First-principles data

PBEsol ΔSCF on r²SCAN+rVV10 geometries gives an O atom (in Cl3MoO; bonded to Mo) of the adsorbed product of the step O-H* + MoOCl4 → O-MoOCl3* + HCl on OH-terminated α-cristobalite SiO2(101) bearing 4.9 single Si–OH groups per square nanometer (at a coverage of 0.61/nm²) (remark: not checked against measurements; the product may have lower forms; less sure, as electrons probably drifted into a level that the hole pulls down) an O 1s core-electron binding energy shift (ΔCEBE) relative to O bound to Mo in an isolated MoOCl4 molecule of -0.72 eV.
r²SCAN ΔSCF on HSE06 geometries gives an O atom (bonded to 1 B at 1.37 Å and 1 Si at 1.65 Å with an angle of 131°; bonded to the added B; 2.0 Å into the amorphous SiO2 from the interface) at a Si dangling bond (backed by three O) with B in place of the Si (charge 0; 3.3 Å into the amorphous SiO2 from the interface) in a stack of SiO2/Si(001) (remark: atoms' shifts narrowly missed their lab check; one small model of the interface) an O 1s chemical shift relative to the same atom in the absence of the defect of 0.32 eV.
HSE06 ΔSCF on r²SCAN+rVV10 geometries predicts that an O atom (in C5H6F3O2; bonded to H and C; donating an H bond to O) of reacted trifluoroacetylacetone (enol) (turned into C5H6F3O2 (with H from the slab, on Si)) on H-terminated Si(100)-(2×1) (one H per dimer atom) (at a coverage of 0.85/nm²) (remark: not checked against measurements; other products may be lower) has a core-level O 1s binding-energy shift (relative to O bonded to C in gaseous Htfac) of -0.40 eV.
r²SCAN ΔSCF gives W on In's site next to interstitial O in bixbyite In2O3 (space group Ia-3) (charge +1, on the In site with 6 O at 2.13 to 2.23 Å, atom: O with 1 W at 1.84 Å, 2 In at 2.20 to 2.32 Å and 2 O at 2.32 to 2.39 Å, part of the defect) (remark: such values missed their lab check) an O 1s BE shift vs. pristine crystal of 0.31 eV, an O 1s BE shift due to initial-state effects, relative to the perfect lattice of 0.45 eV and a ΔEB(O 1s) due to final-state effects (vs. the pristine host) of -0.14 eV.
r²SCAN ΔSCF predicts that B on Si's site next to interstitial O in beta-Si3N4 (space group P63/m) (charge -1, atom: O with 1 N at 1.52 Å and 1 Si at 1.77 Å, part of the defect) (remark: such values missed their lab check) has an O 1s core-level binding energy shift relative to substitutional O on the N site in charge state +1 of -3.28 eV, an initial-state O 1s binding-energy shift with respect to the O_N defect with charge +1 of -3.01 eV and a final-state contribution to the O 1s core-level shift relative to O on the N site in charge state +1 of -0.27 eV.
r²SCAN ΔSCF predicts that an O atom (neighbours Ga at 1.82 Å (which has 4 O), Ga at 1.92 Å (4 O), Zn at 2.08 Å (4 O), Zn at 2.30 Å (3 O); 2.85 Å from the defect) at interstitial H (charge -1; as H on metal; nearest metals Zn at 1.6 Å, Zn at 2.7 Å, Zn at 2.8 Å, Zn at 3.0 Å and Zn at 3.2 Å) in a-GaZnO (Ga:Zn = 1:5) (remark: not checked against measurements; a learned potential made the glass; usually not the lowest form at this charge; includes a lasting rearrangement of the glass; without the cell's charged background, about 0.2 eV higher per unit of positive charge) has an O 1s core-level binding energy shift relative to the O average in the defect-free film of 0.73 eV.
r²SCAN ΔSCF gives an O atom (neighbours Ga at 1.81 Å (which has 3 O), Ga at 1.91 Å (4 O), In at 2.22 Å (5 O); 3.14 Å from the defect) at an O vacancy (charge +2; the missing O was bonded to 1 In and 1 Ga; nearest metals In at 2.4 Å, Ga at 2.5 Å, In at 3.0 Å, Ga at 3.3 Å and Zn at 3.3 Å) in underdense amorphous InGaZnO4 of density 4.75 g/cm³ (remark: not checked against measurements; a learned potential made the glass; includes a lasting rearrangement of the glass; without the cell's charged background, about 0.2 eV higher per unit of positive charge) an O 1s core-level binding energy shift relative to the O average in the defect-free film of 1.11 eV.
r²SCAN ΔSCF predicts that an O atom (neighbours Ga at 1.84 Å (which has 4 O), In at 2.17 Å (6 O), In at 2.22 Å (6 O)) in a-InGaZnO (In:Ga:Zn = 2:2:1) (pristine, quenched model 3) (remark: not checked against measurements; a learned potential made the glass) has an O 1s core-level binding energy shift relative to the O average in the defect-free film of -0.18 eV.
HSE06 ΔSCF on r²SCAN geometries predicts that an O atom (neighbours Ga at 1.85 Å (which has 5 O), Zn at 2.10 Å (4 O), Zn at 2.10 Å (4 O), In at 2.17 Å (6 O); 2.37 Å from the defect) at interstitial H (charge -1; as H on metal; nearest metals In at 1.8 Å, Zn at 1.9 Å, Zn at 1.9 Å, Zn at 2.3 Å and Ga at 3.2 Å) in a-InGaZnO (In:Ga:Zn = 2:1:1) (remark: not checked against measurements; a learned potential made the glass; usually not the lowest form at this charge; without the cell's charged background, about 0.2 eV higher per unit of positive charge) has an O 1s core-level binding energy shift relative to the O average in the defect-free film of -0.11 eV.
r²SCAN ΔSCF gives a P(O) center in zincite (zinc oxide) (charge -1, atom: O with 4 Zn at 1.95 to 2.00 Å, 3.4 Å from the defect) (remark: such values missed their lab check) an O 1s BE shift vs. pristine crystal of -0.58 eV, an O 1s BE shift due to initial-state effects, relative to the perfect lattice of -0.52 eV and a ΔEB(O 1s) due to final-state effects (vs. the pristine host) of -0.06 eV.
PBEsol ΔSCF on HSE06 geometries predicts that an O atom (bonded to 2 Si at 1.60 to 1.61 Å with an angle of 151°; 5.5 Å from the defect's centre; 3.6 Å into the amorphous SiO2 from the interface) at interstitial O (charge 0; 6.2 Å into the amorphous SiO2 from the interface) in a stack of orthorhombic HfO2(100)/amorphous SiO2 stack (remark: atoms' shifts narrowly missed their lab check; one small model of the interface) has an O 1s chemical shift relative to the same atom in the absence of the defect of 0.01 eV, an initial-state term of ΔEB(O 1s) relative to the same atom in the defect-free model of 0.02 eV and a final-state (screening) contribution to the O 1s binding energy shift relative to the same atom in the defect-free structure of -0.01 eV.
LAK ΔSCF on r²SCAN geometries gives an O atom (bonded to 1 Ti at 2.07 Å and 3 Zr at 2.11 to 2.16 Å; 2.0 Å into the amorphous ZrO2 from the electrode's outer plane) in a stack of TiN(001)/a-ZrO2/TiN(001) MIM structure (remark: atoms' shifts narrowly missed their lab check; one small model of the interface; the stack has a lower, rebuilt form; the shift's zero is unsure by a few tenths of an eV) an O 1s binding energy shift relative to the average in amorphous ZrO2 at 3 to 5.5 Å from the metal of 0.22 eV.